Calculated properties

a single Ni atom adsorbed on Rh(100) was studied in r2SCAN+rVV10, where its distance to the nearest Rh atom (at the easiest hop's saddle) equals 2.30 Å, its height above the clean surface's outermost atom (at the easiest hop's saddle) equals 1.80 Å, its Bader charge (at the easiest hop's saddle) equals 0.23 e and its magnitude of its Hirshfeld spin moment (at the easiest hop's saddle) equals 1.14 μB.